Simulation summary

- Zn2Pb3S3Se2 (R-3m): PET-OMat-S (machine-learned potential) elastic modulus C11 58.05 GPa, elastic modulus C12 63.81 GPa, elastic modulus C13 43.91 GPa, elastic modulus C33 94.37 GPa, elastic modulus C44 17.95 GPa
- cubic PbLi₂Si (F4̄3m): PET-OMAD-S (machine-learned potential) elastic modulus C11 10.99 GPa, elastic modulus C12 45.25 GPa, elastic modulus C44 -9.55 GPa
- trigonal UCs₂I₆ (P3̄m1): PET-OMat-S (machine-learned potential) elastic modulus C11 13.22 GPa, elastic modulus C12 4.42 GPa, elastic modulus C13 1.05 GPa, elastic modulus C33 5.52 GPa, elastic modulus C44 -0.12 GPa
- MgTiN2 (P3m1): PET-OMat-S (machine-learned potential) elastic modulus C11 -80.05 GPa, elastic modulus C12 533.4 GPa, elastic modulus C13 66.90 GPa, elastic modulus C33 394.8 GPa, elastic modulus C44 6.22 GPa
- rhombohedral CsBrF₂ (R3̄m): PET-MAD-S 1.6 (machine-learned potential) elastic modulus C11 23.05 GPa, elastic modulus C12 15.60 GPa, elastic modulus C13 13.30 GPa, elastic modulus C33 10.33 GPa, elastic modulus C44 -2.58 GPa
- hexagonal Fe₅Mo (P6̄2m): EAM (force field) elastic modulus C11 76.65 GPa, elastic modulus C12 222.6 GPa, elastic modulus C13 51.93 GPa, elastic modulus C33 202.0 GPa, elastic modulus C44 15.31 GPa
- TiIr2Ga (Fm-3m): GAM (remark: doubtful: the cell is unstable against strain in DFT) elastic modulus C11 104.7 GPa, elastic modulus C12 275.2 GPa, elastic modulus C44 136.7 GPa
- trigonal PtRh₂Cd₆ (P3̄m1): SevenNet-0 (machine-learned potential) elastic modulus C11 131.9 GPa, elastic modulus C12 91.59 GPa, elastic modulus C13 69.69 GPa, elastic modulus C33 142.6 GPa, elastic modulus C44 13.49 GPa